Simulation summary

SevenNet-0 (machine-learned potential) run on CoNiAuCuN (Pmmm) finished: enthalpy of mixing ΔH_mix from the P4/mmm end members Ni2AuCuN and Co2AuCuN = -3.652 meV per atom